Formula  Symmetry  Functional  Result
rhombohedral Th₃N₄  R-3m, No. 166  a calculation of effective masses (r2SCAN on HSE06's structure, without spin-orbit coupling)  average hole effective mass 1.07 mₑ; m*_DOS,e 3.17 mₑ; m*_e along the lightest axis 0.83 mₑ; electron effective mass in the heaviest direction 1.05 mₑ; energy separation to the next conduction band at the CBM 1.19 eV; m*_DOS of holes (r2SCAN) 3.54 mₑ
monoclinic SnHfTl₂Se₄  C2/c, No. 15  r2SCAN+rVV10, averaged at 300 K  average hole effective mass 0.35 mₑ
tetragonal WCu₂Se₄  I-42m, No. 121  a calculation of effective masses (r2SCAN on HSE06+D3's structure, without spin-orbit coupling)  average hole effective mass 0.92 mₑ; m*_DOS,e 2.17 mₑ; m*_e along the lightest axis 1.23 mₑ; electron effective mass in the heaviest direction 1.68 mₑ; energy separation to the next conduction band at the CBM 0.02 eV; valence-band DOS effective mass 1.38 mₑ
hexagonal BaLiSb  P-6m2, No. 187  r2SCAN+rVV10, averaged at 300 K  average hole effective mass 0.32 mₑ
trigonal GeTe₃I₂  P-3m1, No. 164  r2SCAN, averaged at 300 K  average hole effective mass 0.81 mₑ
trigonal SnMgAcH  P3m1, No. 156  r2SCAN+rVV10, averaged at 300 K  average hole effective mass 0.91 mₑ
In3AsSe2S  Cm  a calculation of effective masses (r2SCAN on HSE06+D3's structure, without spin-orbit coupling)  average hole effective mass 0.48 mₑ; m*_DOS,e 0.15 mₑ; m*_e along the lightest axis 0.11 mₑ; electron effective mass in the heaviest direction 0.22 mₑ; energy separation to the next conduction band at the CBM 1.32 eV; valence-band DOS effective mass 1.27 mₑ
tetragonal SnMgSrS₄  I-4, No. 82  r2SCAN, averaged at 300 K  average hole effective mass 1.24 mₑ
monoclinic RuCrP₄  P2/m, No. 10  r2SCAN, averaged at 300 K  average hole effective mass 1.33 mₑ
trigonal Mg₂SrP₂  P-3m1, No. 164  r2SCAN, averaged at 300 K  average hole effective mass 0.71 mₑ
CrSBr  P42/mmc  r2SCAN+rVV10, averaged at 300 K  average hole effective mass 0.86 mₑ
Cu2Ga3Se4Br3  Pm  r2SCAN+D4, averaged at 300 K  average hole effective mass 0.77 mₑ
cubic AlSr₂SbO₆  Fm-3m, No. 225  a calculation of effective masses (r2SCAN on HSE06's structure, without spin-orbit coupling)  average hole effective mass 1.71 mₑ; m*_DOS,e 0.33 mₑ; m*_e along the lightest axis 0.34 mₑ; electron effective mass in the heaviest direction 0.34 mₑ; energy separation to the next conduction band at the CBM 2.84 eV; valence-band DOS effective mass 4.84 mₑ
KFeSe2  C2/m  r2SCAN, averaged at 300 K  average hole effective mass 1.47 mₑ
RbAgCl2  Cmcm  r2SCAN, averaged at 300 K  average hole effective mass 2.319 mₑ
Ge2Sb2Te5  P3m1  r2SCAN+D4, averaged at 300 K  average hole effective mass 0.16 mₑ
Bi2Mg2Te5  P-3m1  r2SCAN+rVV10, averaged at 300 K  average hole effective mass 0.53 mₑ
orthorhombic AlYGeO₅  Pbam, No. 55  r2SCAN, averaged at 300 K  average hole effective mass 6.12 mₑ
tetragonal ZnHgGeS₄  I-4, No. 82  r2SCAN, averaged at 300 K  average hole effective mass 1.00 mₑ
tetragonal ordered PbHf₀.₅Ti₀.₅O₃  P4mm, No. 99  r2SCAN, averaged at 300 K  average hole effective mass 0.61 mₑ
tetragonal ZnMnSr₂Sb₂F₂  P-4m2, No. 115  r2SCAN, averaged at 300 K  average hole effective mass 0.36 mₑ
ZnSb2O6  P-31m  a calculation of effective masses (r2SCAN on HSE06's structure, without spin-orbit coupling)  average hole effective mass 3.46 mₑ; m*_DOS,e 0.26 mₑ; m*_e along the lightest axis 0.25 mₑ; electron effective mass in the heaviest direction 0.30 mₑ; energy separation to the next conduction band at the CBM 4.19 eV; valence-band DOS effective mass 10.49 mₑ
SrSiO3  Pm-3m  r2SCAN, averaged at 300 K  average hole effective mass 1.58 mₑ
orthorhombic InTeI  Cmc2₁, No. 36  r2SCAN, averaged at 300 K  average hole effective mass 0.61 mₑ